Simulation summary

formula, system, theory, remark, ⁶⁷Zn C_Q [MHz], EFG tensor asymmetry
amorphous InGaZnO₄ with a low mass density of 5.53 g cm⁻³, "Zn atom (neighbours O at 1.93, 1.98, 2.06 and 2.13 Å; nearest metal Zn at 2.80 Å; 3.3 Å from the defect) at interstitial H (charge +1; as a hydroxyl; nearest metals In at 2.5 Å, Zn at 2.6 Å, Zn at 2.8 Å, Ga at 2.9 Å and Zn at 3.2 Å)", r²SCAN, such values missed their lab check; a learned potential made the glass, 33.5, 0.53